RhCl(PF3)2 adsorbed on Rh(111); rev-vdW-DF2; shortest bond from adsorbate Rh to surface Rh 2.53 Å; smallest bond length between Cl of the adsorbate and Rh of the surface 2.37 Å; smallest bond length between P of the adsorbate and Rh of the surface 2.22 Å; intra-adsorbate Rh–Cl bond length 2.41 Å; longest Rh-P bond length in the adsorbate 2.43 Å; longest F-P bond length in the adsorbate 1.65 Å